DFT results

| Formula | Space group | Case | Functional | Result |
|---|---|---|---|---|
| K₂S₃Ti | C2/c | - | DFT-HSE06 | computed least direct gap 2.13 eV |
| MgN₄ReSc | Pnma | - | DFT-HSE06 | computed least direct gap 3.37 eV; computed band gap with spin-orbit coupling 3.09 eV |
| Ba₃Cu₂Ge₂Li₄S₁₂Si | C2 | - | DFT-HSE06 | computed band gap 3.17 eV |
| HfN₂Zn | P3m1 | (01-12) face | DFT-r2SCAN | surface energy 1.52 J/m² |